amorphous SiO2 surface with an OH density of 4.1 nm⁻², tricarbonyl(trimethylenemethane)ruthenium adsorbed on a full inhibitor layer of octylphosphonic acid (bound by OctPO3H2 + OH* → PC8H18O3* + H2O; 4.1 per nm²), less one molecule per cell,, 1.45 nm² periodic slab model / transition-state theory on optB88-vdW//r2SCAN+rVV10 (remark: not checked against measurements; one patch of a glass that a learned potential made; the reference layer relaxed to a lower form; the slab has a lower form; with estimated vibrations) / lg(k_des/s⁻¹), molecular desorption, T = 150 °C: 9.8 / lg(k_des/s⁻¹), molecular desorption, T = 250 °C: 11.3 / lg(k_des/s⁻¹), molecular desorption, T = 350 °C: 12.3
bare Ru(0001) surface, H2 adsorbed on a full inhibitor layer of 1-hexyne (bound by BuCCH → C6H9* + ½ H2; 6.3 per nm²), 1.57 nm² periodic slab model / transition-state theory on rev-vdW-DF2//r2SCAN+rVV10 (remark: r2SCAN+rVV10 missed its lab check on layers' densities and losses) / lg(k_des/s⁻¹), molecular desorption, T = 150 °C: 12.1 / lg(k_des/s⁻¹), molecular desorption, T = 250 °C: 12.0 / lg(k_des/s⁻¹), molecular desorption, T = 350 °C: 11.9 / lg(k_des/s⁻¹), molecular desorption, T = 450 °C: 11.9
clean TiN(100), (ethylcyclopentadienyl)(pyrrolyl)ruthenium adsorbed on a full inhibitor layer of aniline (bound by aniline → C6H6N* + ½ H2; 4.5 per nm²), 1.78 nm² periodic slab model / transition-state theory on optB88-vdW//r2SCAN+rVV10 (remark: not checked against measurements; its electronic state is in doubt; with estimated vibrations) / lg(k_des/s⁻¹), molecular desorption, T = 150 °C: 10.2 / lg(k_des/s⁻¹), molecular desorption, T = 250 °C: 11.7 / lg(k_des/s⁻¹), molecular desorption, T = 350 °C: 12.7
dimerized (100) face of Si0.5Ge0.5 (2×1 reconstruction, every dimer atom singly Cl-terminated), Si3H8 adsorbed, 1.22 nm² periodic slab model / transition-state theory on optB88-vdW//r2SCAN+rVV10 (remark: not checked against measurements; one random arrangement of the alloy) / lg(k_des/s⁻¹), molecular desorption, T = 150 °C: 12.0 / lg(k_des/s⁻¹), molecular desorption, T = 250 °C: 12.8